Computed values

crystal; case; functional; remark; IP_vert [eV]; adiabatic ionisation energy [eV]
gaseous Si(OMe)4; name: tetramethoxysilane; r2SCAN-D4//ωB97X-D3(BJ); not checked against measurements; 9.40; 9.02